We ran HSE06 hybrid DFT on YInO2 (space group R3m, no. 160) (remark: or more) and found that its HSE06-calculated hole mass mh along the highest-mass direction is 50 m₀.
We ran HSE06 hybrid DFT on K6NaMg7H8F13 (space group Pmm2, no. 25) (carriers: holes) (remark: or more) and found that its HSE06-calculated hole mass mh along the highest-mass direction is 50 m₀.
We ran HSE06 hybrid DFT on Mg2ZnBN3 (space group P6_3/mmc, no. 194) (remark: or more) and found that its HSE06-calculated hole mass mh along the highest-mass direction is 50 m₀.
We ran HSE06 hybrid DFT on BeCN2 (space group Amm2, no. 38) (remark: or more) and found that its HSE06-calculated hole mass mh along the highest-mass direction is 50 m₀.
When Sr3Fe2O5Cl2 (space group I4/mmm) (carriers: holes) is calculated with HSE06 hybrid DFT (remark: or more, without spin-orbit coupling), the HSE06-calculated hole mass mh along the highest-mass direction is 50 m₀.
We ran HSE06 hybrid DFT on Cs4AgPO4 (space group P2_1/c, no. 14) (carriers: holes) (remark: or more) and found that its HSE06-calculated hole mass mh along the highest-mass direction is 50 m₀.
When Sr3AgHBrF3 (space group Imm2) is calculated with HSE06 hybrid DFT (remark: or more), the HSE06-calculated hole mass mh along the highest-mass direction is 50 m₀ and the minimum vertical separation between the two highest valence bands near the VBM (HSE06) is 3.00 eV.
When ordered K7Mg6.5Zn0.5H8F13 (space group P-42m, no. 111) (carriers: holes) is calculated with HSE06 hybrid DFT (remark: or more), the HSE06-calculated hole mass mh along the highest-mass direction is 50 m₀.
When CdGaAsS (space group Pmm2, no. 25) (carriers: holes) is calculated with HSE06 hybrid DFT (remark: or more), the HSE06-calculated hole mass mh along the highest-mass direction is 50 m₀.
When Ge5S18 (space group P2, no. 3) (carriers: holes) is calculated with HSE06 hybrid DFT (remark: or more), the HSE06-calculated hole mass mh along the highest-mass direction is 50 m₀.
When SrCrO2 (space group P4/mmm, no. 123) is calculated with HSE06 hybrid DFT (remark: or more, without spin-orbit coupling), the HSE06-calculated hole mass mh along the highest-mass direction is 50 m₀.